Calculated properties

Within rev-vdW-DF2 on r2SCAN+rVV10 geometries, one Ar atom in amorphous-phase SiO<sub>2</sub> (remark: not checked against measurements; a learned potential made the glass) is found to have a median permeation barrier over 5 cells (highest point on the lowest-barrier path through the glass, relative to the free gas) of 1.24 eV and a median diffusion barrier over 5 cells (highest point on the lowest-barrier path through the glass, relative to the lowest-energy site) of 1.39 eV.